DFT results

Q: What does LAK on r2SCAN geometries give for 4H-SiC (space group P6₃mc) in which Sn replaces 6.25% of the C atoms (3.0×10²¹ cm⁻³) (dopants: neutral and periodic, site: hexagonal, neighbors: 4 Si, lattice: undoped r2SCAN, site symmetry: 3m, SOC: off) (remark: not checked against measurements; another form is close in energy, and other methods may prefer it; the doped cell is a semimetal)?
A: The computed mean energy of the lowest Sn p level in the gap (above the valence band edge) is 1.50 eV, the computed bottom of the lowest Sn p level in the gap (above the valence band edge) is 0.81 eV, the computed top of the lowest Sn p level in the gap (above the valence band edge) is 2.15 eV, the filling of the lowest Sn p level in the gap is 100 % and the share on Sn of the lowest Sn p level in the gap is 36 %.